DFT results

TaDy₃O₇ (C222₁) by r²SCAN (remark: signs depend on the cell's orientation) -> piezoelectric coefficient d14 -1.3 pC/N, piezoelectric coefficient d25 0.4 pC/N, piezoelectric coefficient d36 -3.4 pC/N
huntite CaMg₃C₄O₁₂ by r²SCAN -> Froehlich coupling parameter of the electron polaron 5.35, polaron binding energy for electrons 324 meV, polaronic electron mass 6.8 m0, average energy of the polar longitudinal-optic modes 56 meV
ScAgTe₂ (P-3m1), holes by HSE06 + SOC -> maximum power factor per unit relaxation time (PF/τ) at 300 K 7.3 ×10¹⁰ W/(m K² s), maximum power factor per unit relaxation time (PF/τ) at 600 K 24 ×10¹⁰ W/(m K² s), maximum power factor per unit relaxation time (PF/τ) at 900 K 47 ×10¹⁰ W/(m K² s)
Cu₂Ba₂SeSF₂ (P4mm) by r²SCAN -> Cu–S nearest-neighbor distance 2.42 angstrom, Cu–Se nearest-neighbor distance 2.53 angstrom, Ba–F nearest-neighbor distance 2.62 angstrom
ErAsTe (Pnma) by r²SCAN -> strongest IR peak position 131 cm-1, infrared intensity IIR of the strongest IR-active phonon 154 km/mol, total infrared absorption intensity 497 km/mol, highest polar LO phonon frequency 173 cm-1
Sc₂CuAgO₄ (P-6m2) by r²SCAN (remark: signs depend on the cell's orientation) -> piezoelectric coefficient d22 -0.2 pC/N
ZnAg₂Ba₂O₂Se₂ (Cmce), holes by r2SCAN + SOC -> absolute Seebeck coefficient S(T = 600 K) at doping level N = 1e+18 cm⁻³ 615 μV/K, absolute Seebeck coefficient S(T = 600 K) at doping level N = 1e+19 cm⁻³ 418 μV/K, absolute Seebeck coefficient S(T = 600 K) at doping level N = 1e+20 cm⁻³ 232 μV/K, absolute Seebeck coefficient S(T = 600 K) at doping level N = 1e+21 cm⁻³ 95 μV/K
cupromolybdite (Mo₂Cu₃O₉) by r²SCAN -> spontaneous polarization 0.0 μC/cm2
FeZnLa₂O₆ (R-3), 300 K by r2SCAN+U -> percentage ratio of third-order to harmonic forces under classical thermal sampling 17, four-phonon share of heat-carrying phonon scattering in per cent 20, wave-like tunneling share of κL in percent 39
β-ZrSi (Cmcm), Zr 3d core level, reference: zirconium, in space group 194 by r²SCAN -> binding energy with respect to EF 179.00 eV, core-electron binding energy shift (ΔCEBE) 0.20 eV, core-level shift in the initial-state approximation 0.03 eV, final-state contribution to the CLS 0.17 eV
Ag3PSe4 (I-42m), electrons by HSE06 + SOC -> maximum power factor per unit relaxation time (PF/τ) at 300 K 1.5 ×10¹⁰ W/(m K² s), maximum power factor per unit relaxation time (PF/τ) at 600 K 7.5 ×10¹⁰ W/(m K² s), maximum power factor per unit relaxation time (PF/τ) at 900 K 18 ×10¹⁰ W/(m K² s)
chantalite (CaAl₂SiO₈H₄) by r²SCAN -> Ca RMS displacement per axis at 0 K 0.046 angstrom, Al RMS displacement per axis at 0 K 0.044 angstrom, H RMS displacement per axis at 0 K 0.138 angstrom, Si RMS displacement per axis at 0 K 0.040 angstrom, O RMS displacement per axis at 0 K 0.055 angstrom
Y2WO6 (P42/mnm), at 300 K by r²SCAN -> intragrain lattice thermal conductivity along a for a grain size of 100 nm 5.6 W/m-K, b-axis κph within one 100 nm crystallite 5.6 W/m-K, κL ∥ c (within one 100 nm grain) 4.5 W/m-K
GaInCu₂Te₄ (I-42m), 300 K by r2SCAN+rVV10 -> phonon thermal conductivity (κph) 9.5 W/m-K, κL (isotopically pure) 9.7 W/m-K, lattice thermal conductivity at a crystallite size of 100 nm 4.1 W/m-K, phonon thermal diffusivity 6.7 mm²/s, volumetric heat capacity at constant volume 1.41 MJ/(m³ K), heat-capacity-weighted phonon–phonon linewidth in per cent of frequency 1.3
Zn4Te3Se (P-43m) by r2SCAN and r2SCAN+rVV10 (remark: signs depend on the cell's orientation) -> Pockels coefficient r41 3.19 pm/V
Zn₂SiS₄ (I-42m) by r²SCAN -> highest polar LO phonon frequency 557 cm-1
CuBr₂ (C2/m) by HSE -> optical dielectric constant 4.80, index of refraction 2.19, birefringence magnitude 0.758, normal-incidence reflectivity from ε∞ 0.139, electronic part of the polarisability (αel) 10.0 Å³ per formula unit
Sn₂HfBa₃O₉ (P-3m1), electrons by r2SCAN + SOC -> maximum power factor per unit relaxation time (PF/τ) at 300 K 2.3 ×10¹⁰ W/(m K² s), maximum power factor per unit relaxation time (PF/τ) at 600 K 6.4 ×10¹⁰ W/(m K² s), maximum power factor per unit relaxation time (PF/τ) at 900 K 11 ×10¹⁰ W/(m K² s)
InTa₂Ti₂ (I4/mmm) by r²SCAN -> phonon energy at which the cumulative resistivity at 77 K reaches 50% of its total 13 meV
Tl₂GeS₃ (P-1) by r2SCAN+rVV10 -> computed minimum direct band gap 1.97 eV, computed band gap with SOC 1.69 eV; vs measured: band gap = 2.3 eV
YFeSbO6 (P312) by r2SCAN+U and PBEsol+U -> optical dielectric constant 6.48, vibrational part of the static dielectric constant 10.2, index of refraction 2.55, birefringence magnitude 0.446, normal-incidence reflectivity from ε∞ 0.190, electronic part of the polarisability (αel) 17.2 Å³ per formula unit
Na2LiAlF6 (P21/c), at 300 K by r²SCAN -> phonon thermal conductivity (κph) 2.3 W/m-K, κL (isotopically pure) 2.3 W/m-K, lattice thermal conductivity at a crystallite size of 100 nm 2.0 W/m-K, phonon thermal diffusivity 0.69 mm²/s, volumetric heat capacity at constant volume 3.28 MJ/(m³ K), heat-capacity-weighted phonon–phonon linewidth in per cent of frequency 5.3
AlMo₂C (R3m) by r²SCAN -> rms Fermi velocity 0.55 ×10⁶ m/s, logarithmic moment ωln of the Eliashberg function 25 meV, root-mean-square phonon energy ħω_2 weighted by electron–phonon coupling 34 meV, λ⟨ω²⟩ 450 meV², λ-weighted median phonon energy 23 meV, phonon cutoff energy 82 meV
RuBa₂H₆ (Fm-3m) by r²SCAN -> highest polar LO phonon frequency 1467 cm-1